DFT results

compound; symmetry; case; method; CBM effective mass [mₑ]
PF3; Ama2; +1.5% biaxial strain in the (100) plane, other dimensions held; HSE06+D3; 1.78
Al4S2Se3Te; Pm; -; mTASK; 0.36
gallium(II) sulfide; R-3m; uniaxial strain ε = -1.2% along [11-20]; TASK; 0.56
wurtzite-kesterite copper zinc silicon sulfide; -; uniaxial strain ε = -0.5% along [100]; r2SCAN meta-GGA; 0.24